Computed values

bilayer with Mo₀.₂₅W₀.₇₅Te₂ on top of phosphorene
functional: r²SCAN+rVV10 with HSE06 band edges
remark: this method failed a lab check: barrier for holes
ΔE_v (phosphorene relative to Mo₀.₂₅W₀.₇₅Te₂): -0.475 eV

P-3m1 TiSe₂ (0001)/P4/mmm BaNb₄O₆ (001) interface
functional: r²SCAN+rVV10
ideal work of separation: 1.18 J/m²
shortest nearest-neighbour distance across the interface: 3.26 angstrom
work function of TiSe₂ minus that of BaNb₄O₆: 4.29 eV

Fm-3m Na₂Se (110)/Ia-3 AgSbF₆ (110) interface
functional: r²SCAN+rVV10
ideal work of separation: 1.04 J/m²
shortest nearest-neighbour distance across the interface: 2.31 angstrom
dipole-induced potential shift at the interface: -1.67 eV

TiN (001) on top of N-terminated TaN (0001) (tungsten carbide type)
functional: r²SCAN+rVV10
ideal work of separation: 3.64 J/m²
work of adhesion (capped at twice the metal surface energy): 3.56 J/m²
equilibrium wetting angle θ_eq: 0 degrees
interface distance d_int: 1.91 angstrom

ScHf3 in P63/mmc
functional: r²SCAN
relative mass increase Δm/m_0 for the first Mg uptake step: 3.4 %

Pmn2₁ Ag₃PSe₄ (010)/Fd-3m Si (111) heterointerface
functional: r²SCAN+rVV10 with HSE06 band edges
ΔE_v (Ag₃PSe₄ relative to Si): -0.191 eV
ΔE_c (Ag₃PSe₄ relative to Si): 0.0212 eV

Im-3m Li (110)/I4/mmm La₂BiO₂ (101) interface
functional: r²SCAN+rVV10
ideal work of separation: 1.65 J/m²
shortest nearest-neighbour distance across the interface: 1.84 angstrom
work function of Li minus that of La₂BiO₂: 0.0561 eV

Co(0001) on LaAlO3(10−10) (rhombohedral perovskite structure)
functional: r²SCAN+rVV10 with HSE06 band edges
Schottky barrier Φ_n: 2.01 eV

interface of InGaP (50% In) with In₀.₆₈₇₅Al₀.₁₂₅Ga₀.₁₈₇₅P, (001) orientation, at the in-plane lattice constant of GaAs
functional: HSE06+SOC
ΔE_c (In₀.₆₈₇₅Al₀.₁₂₅Ga₀.₁₈₇₅P relative to In₀.₅Ga₀.₅P): -0.0711 eV
ΔE_v (In₀.₅Ga₀.₅P relative to In₀.₆₈₇₅Al₀.₁₂₅Ga₀.₁₈₇₅P): -0.00293 eV
calculated band gap E_g of In₀.₅Ga₀.₅P: 1.94 eV
calculated band gap E_g of In₀.₆₈₇₅Al₀.₁₂₅Ga₀.₁₈₇₅P: 1.87 eV

I4/mmm Ba₂HfS₄ (001)/Fm-3m YN (100) interface
functional: r²SCAN+rVV10
ideal work of separation: 0.531 J/m²
shortest nearest-neighbour distance across the interface: 3.10 angstrom
dipole-induced potential shift at the interface: -0.238 eV

Mg₂Ge₂AsP₃ in C2
functional: r²SCAN
calculated density: 3.31 g cm⁻³
formation energy with respect to competing phases: 9 meV/atom
cohesive energy: 3.41 eV/atom

I4/m Ga₂Te₅ (100)/I-42d AgGaSe₂ (101) heterointerface
functional: r²SCAN+rVV10 with HSE06 band edges
ΔE_v (Ga₂Te₅ relative to AgGaSe₂): -0.301 eV
ΔE_c (Ga₂Te₅ relative to AgGaSe₂): -0.195 eV

SrZr0.25Ge0.75O3/SrTiO3 on Sr0.5Pb0.5TiO3(001)
functional: a dielectric-dependent hybrid+SOC
remark: this method failed a lab check: barrier for electrons
ΔE_c (SrTiO₃ relative to SrZr₀.₂₅Ge₀.₇₅O₃): -0.947 eV

Pm-3m YZn(111) on Pnnm In4Te3(010)
functional: r²SCAN+rVV10 with HSE06 band edges
remark: this method failed a lab check: a barrier's change between two metals on one substrate
Schottky barrier Φ_n: 0.280 eV
Schottky barrier Φ_p: 0.187 eV

P4/nmm PbBrF (001)/Pnma LaAsTe (101) interface
functional: r²SCAN+rVV10
ideal work of separation: 0.406 J/m²
shortest nearest-neighbour distance across the interface: 3.01 angstrom
dipole-induced potential shift at the interface: 0.441 eV

Fm-3m LiF(100) on I-42m Cu2CdGeSe4(001)
functional: r²SCAN+rVV10 with HSE06 band edges
ΔE_v (LiF relative to Cu₂CdGeSe₄): -4.63 eV
ΔE_c (LiF relative to Cu₂CdGeSe₄): 6.39 eV

Y0.5Bi0.5ScO3/AgTa0.25Nb0.75O3 on SrTiO3(001)
functional: a dielectric-dependent hybrid+SOC
remark: this method failed a lab check: barrier for electrons
ΔE_c (AgTa₀.₂₅Nb₀.₇₅O₃ relative to Y₀.₅Bi₀.₅ScO₃): -1.99 eV

Fm-3m TiN(100) on Pa-3 SrN2O6(100)
functional: r²SCAN+rVV10 with HSE06 band edges
remark: this method failed a lab check: a barrier's change between two metals on one substrate
Schottky barrier Φ_n: 0.695 eV
Schottky barrier Φ_p: 5.09 eV

P-62m TaN (10-10)/Fm-3m Cu (100) interface, coincidence cell 4
functional: r²SCAN+rVV10
shortest nearest-neighbour distance across the interface: 1.99 angstrom

film of Pt₂Si on GaAs (110)
functional: r²SCAN with HSE06 band edges
remark: this method failed a lab check: a barrier's change between two contacts on one III–V crystal; this method failed a lab check: a barrier's change between two nitrides or other such compounds on Si or Ge
Schottky barrier Φ_n: 0.732 eV
Schottky barrier Φ_p: 0.493 eV

Im-3m Ta (110)/P2₁2₁2₁ ZnO₂H₂ (001) interface
functional: r²SCAN+rVV10
shortest nearest-neighbour distance across the interface: 2.11 angstrom
dipole-induced potential shift at the interface: 0.369 eV

interface of β-Al₀.₇₅In₀.₅Ga₀.₇₅O₃ with β-Ga₂O₃, (010) orientation, at the in-plane lattice constant of β-Ga₂O₃
functional: a dielectric-dependent hybrid+SOC
remark: this method failed a lab check: barrier for holes
ΔE_v (β-Al₀.₇₅In₀.₅Ga₀.₇₅O₃ relative to β-Ga₂O₃): 0.0537 eV

interface of InGaP (87.5% In) with InGaP (12.5% In), (001) orientation, at the in-plane lattice constant of AlAs
functional: HSE06+SOC
ΔE_c (In₀.₁₂₅Ga₀.₈₇₅P relative to In₀.₈₇₅Ga₀.₁₂₅P): 0.246 eV
ΔE_v (In₀.₈₇₅Ga₀.₁₂₅P relative to In₀.₁₂₅Ga₀.₈₇₅P): -0.0304 eV
calculated band gap E_g of In₀.₈₇₅Ga₀.₁₂₅P: 1.49 eV
calculated band gap E_g of In₀.₁₂₅Ga₀.₈₇₅P: 1.70 eV

Fm-3m HfN (100)/Fm-3m CaSe (100) stack
functional: r²SCAN+rVV10 with HSE06 band edges
remark: this method failed a lab check: a barrier's change between two metals on one substrate
Schottky barrier Φ_n: 0.154 eV
Schottky barrier Φ_p: 2.69 eV

Au (001) on top of valentinite-structured Sb₂O₃ (100)
functional: r²SCAN+rVV10
interface distance d_int: 2.10 angstrom

I4/mmm Ba₄Sb₂O (001)/Cm AlGa₃N₄ (010) [wurtzite (11-20)] heterointerface
functional: r²SCAN+rVV10 with HSE06 band edges
ΔE_v (Ba₄Sb₂O relative to AlGa₃N₄): 2.57 eV
ΔE_c (Ba₄Sb₂O relative to AlGa₃N₄): -0.207 eV

Pnna BiNbO4(010) on Fd-3m MgAl2O4(111)
functional: r²SCAN+rVV10 with HSE06 band edges
ΔE_v (BiNbO₄ relative to MgAl₂O₄): 0.728 eV
ΔE_c (BiNbO₄ relative to MgAl₂O₄): -2.40 eV

Im-3m Nb (110)/Pnma CaZrO₃ (001) interface
functional: r²SCAN+rVV10
remark: this method failed a lab check: work of separation
ideal work of separation: 2.02 J/m²

Fm-3m Mg₂Sn (110)/I-42d CuInSe₂ (110) interface
functional: r²SCAN+rVV10
ideal work of separation: 0.874 J/m²
shortest nearest-neighbour distance across the interface: 2.58 angstrom
dipole-induced potential shift at the interface: -0.899 eV

1L-MoSSe (S side down) on a Ni (100) electrode
functional: r²SCAN+rVV10 with HSE06 band edges
remark: this method failed a lab check: a barrier's change between two contacts, against spectra
Schottky barrier Φ_n: 0.676 eV
Schottky barrier Φ_p: 1.27 eV

interface of InAsP (75% P) with InP, (110) orientation, at the in-plane lattice constant of InP
functional: HSE06+SOC
ΔE_c (InP relative to InAs₀.₂₅P₀.₇₅): 0.0856 eV
ΔE_v (InAs₀.₂₅P₀.₇₅ relative to InP): 0.185 eV
calculated band gap E_g of InAs₀.₂₅P₀.₇₅: 1.11 eV
calculated band gap E_g of InP: 1.38 eV

P4/nmm LaCuOSe (102)/F-43m InP (110) heterointerface
functional: r²SCAN+rVV10 with HSE06 band edges
ΔE_v (LaCuOSe relative to InP): 0.183 eV
ΔE_c (LaCuOSe relative to InP): 1.43 eV